DFT results

crystal; space group; case; theory; V/N [Å³ per atom]
V2Ru4ZnSi; #123; periodic 1/1 multilayer; PET-OMat-S (machine-learned potential); 13
ZrTaSeTe3; #156; -; rev-vdW-DF2; 27
PrFeGe3; #107; -; PET-OMat-S (machine-learned potential); 19
antiperovskite AlY3C; -; -; DFT-PBEsol; 23
In2SeS; #123; periodic 3/3 multilayer; DFT-PBEsol; 23
Y2SnGe; #38; periodic 3/3 multilayer; MACE-MPA-0 (machine-learned potential); 25
TaNi3AlGa; #47; periodic 2/2 multilayer; DFT (r2SCAN); 13
VGeO2; #166; -; DFT (r2SCAN); 12
YSiGe; #119; periodic 1/1 multilayer; hybrid DFT (HSE06); 20
NbRuIrCu; #47; -; DFT (r2SCAN); 14
Ir4Co3Ni3; #123; periodic 1/1 multilayer; DFT-PBEsol; 12
MgCdTeSe; #123; periodic 1/1 multilayer; DFT (r2SCAN); 25
NbMoC2; P63/mmc; -; PET-OMat-S (machine-learned potential); 11
eta-diiron carbide; -; -; DFT-PBEsol; 9
SnPbO2; Pmm2; 3 + 3 superlattice; r2SCAN+D3(BJ); 19
Zr2Ta2FeCo; #89; periodic 2/2 multilayer; DFT (r2SCAN); 17
MgZnPd6Cu4; #164; periodic 1/1 multilayer; SevenNet-l3i5 (machine-learned potential); 14
LiNaTaNbSe6; Amm2; 2 + 2 superlattice; PET-OMat-S (machine-learned potential); 36
TaNbPd2; #49; periodic 2/2 multilayer; hybrid DFT (HSE06); 16
Cu2AlGaO4; #10; periodic 1/1 multilayer; hybrid DFT (HSE06); 10
BaMg2AuZn; I4mm; -; HSEsol+SOC; 25
Nb3TaTiMo2; #160; periodic 1/1 multilayer; r2SCAN+D3(BJ); 17
Hf4Os2Al3In3; P-3m1; 2 + 2 superlattice; DFT-PBEsol; 18
CrMoP2; #187; periodic 4/4 multilayer; HSEsol; 13
Hf2Sn2S2Se5Te; #156; periodic 4/4 multilayer; rev-vdW-DF2; 25
SiGeS2Se2; #12; periodic 1/1 multilayer; r2SCAN+D3(BJ); 27
cadmium silicon phosphide; #122; -; SevenNet-l3i5+D3(BJ) (machine-learned potential); 21
Fr2PtH2; #139; -; PET-MAD-S 1.6+D3(BJ) (machine-learned potential); 27
Li2Au2Ni; #59; periodic 2/2 multilayer; SevenNet-l3i5 (machine-learned potential); 15
Pt2Co3Cu3; #166; periodic 1/1 multilayer; EAM (force field); 12
HfPtCo2Ni2; #115; periodic 4/4 multilayer; DFT-PBEsol; 12
ZnCdSe2; R3m; 1 + 1 superlattice; mBEEF; 26